Calculated properties

When Zr (P6_3/mmc) (pure shear stress on the (0001) plane in the [1-100] direction) is calculated with r²SCAN, the ε⊥ (normal to the slip plane) at shear strain γ = 17.5% is 0.4 %, the ε⊥ (normal to the slip plane) at shear strain γ = 19.2% is 0.5 % and the ε⊥ (normal to the slip plane) at shear strain γ = 21% is 0.5 %.